Q: What does optB88-vdW//rev-vdW-DF2 give for CF3 adsorbed on Rh(100) (remark: the same calculation in rev-vdW-DF2 missed its lab check)?
A: The energy of formation from HF(g), CH<sub>4</sub>(g) and H<sub>2</sub>(g) is 1.94 eV.